Calculated properties

The (11-20) facet of RaCd2Sb2 in No. 164 (12.0-Å-thick slab) was studied in HISS+SOC, where its electron affinity equals 3.0 eV.
Within OFR2, the V_Se[0] defect (site 3 of 7) in Ti2Sn2SSe7 in No. 156 (36-atom supercell, elemental reference states) (remark: doubtful: it includes the strain energy of another functional's geometry) is found to have a formation enthalpy of 1.3 eV.
Within LDA, the (010) surface of Cu2CdSiS3Se in Cm (11.6 Å film) (remark: doubtful: it includes the strain energy of another functional's geometry) is found to have a surface formation energy of 0.8 J m⁻².
Within PBEsol, the V_W[0] defect (site 1 of 3) in TaW6Al in No. 123 (32-atom supercell, elemental reference states) is found to have a formation enthalpy of 2.6 eV.
Within LAK, YNbNi2Sn2 in No. 160 is found to have a computed widest band gap in the vicinity of the Fermi level of 0.547 eV and a computed electronic gap between occupied and empty levels of 0.547 eV.
Within rMS-RPBEl, K3AuSe2 in No. 167 is found to have a computed widest band gap in the vicinity of the Fermi level of 2.690 eV and a computed electronic gap between occupied and empty levels of 2.690 eV.
Within HSE06, the Pd_Nb defect in NbS in No. 164 (site fraction 1/18) is found to have a mean density of states in a window of roughly ±0.4 eV centred on EF of 0.414 states/eV per atom.
Y5Ir2Ga in No. 69 was studied in r2SCAN+SOC, where its mean density of states in a window of roughly ±0.4 eV centred on EF equals 0.854 states/eV per atom.
Within PBEsol, the Si_As defect in Th3P4-type Np3As4 (site fraction 1/16) is found to have an a-axis lattice constant of 8.351 Å, a mean distance between the dopant and its 9 nearest neighbours of 2.957 Å and a per-atom volume change ΔV/V0 of -0.117 %.
The (100) facet of Sr2ZnNAs in No. 11 (19.5-Å-thick slab) was studied in HSE06, where its surface formation energy equals 0.6 J m⁻².
Within r2SCAN, Li2TlCl3 in No. 115 is found to have an elastic constant C33 of 38.38 GPa, an elastic constant C44 of 12.58 GPa, a Hill-averaged Poisson ratio of 0.328, an isotropic aggregate VP of 3.245 km s⁻¹, a polycrystalline transverse sound velocity of 1.643 km s⁻¹ and a Debye temperature from elastic constants of 192.4 K.
Within PBEsol, the (110) facet of Sc2NiIn2Sn4 in No. 65 (12.4-Å-thick slab) is found to have a surface formation energy of 1.0 J m⁻².